crystal  space group  system  theory  remark  result
La2YO3  P-3m1  -  r2SCAN meta-GGA  -  E_form -3.1 eV atom⁻¹
zinc indium selenide (ZnIn2Se4)  P-42m  (001) biaxial strain, ε = +2%  HSE06 hybrid DFT  without LO-TO splitting  highest phonon wavenumber at q = 0 (without LO–TO splitting) 207 cm^-1
Y4As3Sb  Cmmm  -  DFT (PBEsol)  -  B0 78 GPa
Hf2WSb  P4/mmm  -  DFT (PBEsol)  -  E_form -0.2 eV atom⁻¹
CdHgZn2S4  P-42m  -  HSE06 hybrid DFT  doubtful: it includes the strain energy of another functional's geometry  E_form -0.7 eV atom⁻¹
Mg4CdZnO6  P-3m1  -  SevenNet-0+D3(BJ) (machine-learned potential)  -  GH 74.53 GPa; polycrystalline Young's modulus (Hill) 192.2 GPa; elastic constant C11 255.9 GPa; elastic constant C12 98.25 GPa; elastic constant C13 93.86 GPa; elastic constant C33 284.9 GPa
CaSn2Sb  P4/mmm  -  MS-B86bl  doubtful  ⟨vF⟩ 7.085 10⁵ m/s
HfPbO4  I-4m2  fixed HfSnO4 cell  HSE06 hybrid DFT  -  calculated Eg 3.2 eV
Y2S2Se  Immm  -  PET-OMat-S+D3(BJ) (machine-learned potential)  without LO-TO splitting  highest phonon wavenumber at q = 0 (without LO–TO splitting) 309 cm^-1
Na2AlGaSe4  I-42m  -  DD-RSH-CAM  -  calculated Eg 3.5 eV
WV3N4  P3m1  -  HSE06 hybrid DFT  -  density of states within about 0.2 eV of the Fermi energy 0.404 states/eV per atom; GH 63.21 GPa; polycrystalline Young's modulus (Hill) 176.6 GPa; elastic constant C11 352.0 GPa; elastic constant C12 208.2 GPa; elastic constant C13 239.0 GPa
RuRhAu2  I-4m2  -  DFT-LDA  -  B0 252 GPa